First-principles data

Co₂PdPt₂Mn (P4mm) | rVV10 | net magnetization 1.2 μB per atom
Al₆Ga₂Fe (P6̄2m), spins up-up-down | BEEF-vdW | net magnetization 0.0 μB per atom